DFT results

Q: What does PET-OMat-S (machine-learned potential) give for ordered MnSb0.5As0.5 (P-6m2) (remark: doubtful: the cell and its end members may not have kept one structure)?
A: The enthalpy of mixing ΔH_mix from the P63/mmc end members MnSb and MnAs is 36.25 meV/atom.

Task: estimate the PET-OMat-S (machine-learned potential) result for GdCo3Ni2 (P6/mmm).
Answer: G_VRH 58.33 GPa, Young's modulus E in the Hill approximation 152.7 GPa, elastic stiffness constant C11 206.4 GPa, elastic stiffness constant C12 106.0 GPa, elastic stiffness constant C13 83.29 GPa and elastic stiffness constant C33 242.2 GPa

Q: What does PET-OMAD-S (machine-learned potential) give for the (010) surface of Al5PAs3Sb (Cm) (8.1 Å film)?
A: The γ_surf is 0.75 J/m2.

Task: estimate the PBE result for P substituting for Si (next to 1 C) in Si7C (P-43m) (1 in 28) (remark: doubtful: it includes the strain energy of another functional's geometry).
Answer: ΔE_sub 0.28 eV